Calculated properties

InNb₂O₆ (C2/m) was studied in r2SCAN meta-GGA, where its unit-cell parameter a equals 10.03 Å, its b-axis length equals 3.809 Å, its lattice parameter c equals 7.116 Å, its crystallographic density Dx equals 5.411 g cm⁻³, its mean nearest-neighbour distance equals 1.931 Å and its interaxial angle β in the conventional cell equals 116.4 deg.